compound, system, theory, remark, result
diamond (carbon), "molybdenum on a lattice site, charge 0, spin 1, about Td symmetry, nucleus: C with 4 C at 1.52 to 1.54 Å, 5.07 Å from the atom with the most spin, mean of 12 alike", PBEsol on HSE06 geometries, -, isotropic ¹³C hyperfine coupling a 1.09 MHz; axial ¹³C hyperfine coupling b (A∥ = a + 2b) 0.14 MHz; net spin on the atom (in its Voronoi cell) 0.001 electrons
3C-silicon carbide, "rhodium replacing silicon, 3C polytype, charge -1, spin 1, about Cs symmetry, nucleus: C with 4 Si at 1.87 to 1.89 Å, 4.78 Å from the atom with the most spin, mean of 4 alike", hybrid DFT (HSE06), the ground state is unsure, isotropic ¹³C hyperfine coupling a 13.1 MHz; axial ¹³C hyperfine coupling b (A∥ = a + 2b) 0.89 MHz; net spin on the atom (in its Voronoi cell) 0.019 electrons; net s spin on the atom (in its PAW sphere) 0.004 electrons; net p spin on the atom (in its PAW sphere) 0.009 electrons